Simulation summary

formula	case	theory	change in outward dipole moment per cell from the initial surface to the adsorbed products [e Å]
Si(100)-(2×1), with one F on each dimer atom	etch step F2(g) → F (on a further Si) + F (on the site's neighbour Si and a further Si), with the surface's Si-Si parted (the first reaction of F2 near the C-Si back bond of (*Si)2CF2; once the site has reacted with 1 F2; C in place of the reacting Si atom), 1.18 nm² cell	r2SCAN+rVV10	-0.01